Formula & Symmetry & System & Theory & Remark & Result \\
\hline
GaAlO3 & R-3 & - & GGA-PBE & - & density 5.104 g/cm³; mean distance to the nearest neighbour 1.899 Å \\
trigonal C$_{6}$Nb$_{3}$Si$_{2}$Ti & P3m1, No. 156 & - & PET-OMAD-S (machine-learned potential) & - & shear modulus (Hill average) 65.36 GPa; Young's modulus (Hill average) 176.0 GPa; elastic constant C11 298.6 GPa; elastic constant C12 127.4 GPa; elastic constant C13 132.9 GPa; elastic constant C33 339.9 GPa \\
cubic AgBiI$_{6}$K$_{2}$ & Fm$\bar{3}$m, No. 225 & - & PW91 & doubtful: it includes the strain energy of another functional's geometry & formation energy -0.90 eV/atom \\
fluorite-type PtAl2 & Fm-3m & +2% biaxial strain in the (001) plane, other dimensions held & MACE-MPA-0 (machine-learned potential) & - & lowest optical phonon at the zone centre (negative if imaginary) 202.9 cm⁻¹ \\